gamma-UO4H2 by HSE06 -> theoretical E_gap 4.65 eV
C2H6SBr2 (space group P21/m) by r²SCAN+D4 -> magnetic moment per atom 0.00 μ_B/atom